the reaction SiI3* → SiI2* + I* on Mo(110) / harmonic transition-state theory on r2SCAN+rVV10//rev-vdW-DF2 (remark: the same calculation in rev-vdW-DF2 missed its lab check on barriers; a reactant or product has no intact minimum; further bonds break past the saddle) / lg(k_fwd/s⁻¹) at 200 °C: 12.0 / lg(k_fwd/s⁻¹) at 300 °C: 12.1 / lg(k_fwd/s⁻¹) at 400 °C: 12.1
*CH3O → *HCHO + *H over Ru(0001) / harmonic transition-state theory on RPBE//rev-vdW-DF2 / lg(k_fwd/s⁻¹) at 200 °C: 5.6 / lg(k_fwd/s⁻¹) at 300 °C: 6.9 / lg(k_fwd/s⁻¹) at 400 °C: 7.8 / log10(k_rev/s⁻¹) at 300 °C, per site at unit coverages: 7.4